Calculated properties

trigonal MgHfBi2 (space group P-3m1)
functional: DFT-r2SCAN
G: 32 GPa
Young's modulus E: 80 GPa

monoclinic Ta2FeOsAl2 (space group C2/m)
functional: DFT-r2SCAN
G: 120 GPa
Young's modulus E: 303 GPa